Compound  Symmetry  Functional  Remark  Result
CuHg2AlS4(001) surface  No. 82  r2SCAN meta-GGA  may be polar  surface energy 0.5 J/m2
Tl2MoF5  C2/c  r2SCAN+U  -  magnetic moment 0.0 μB/atom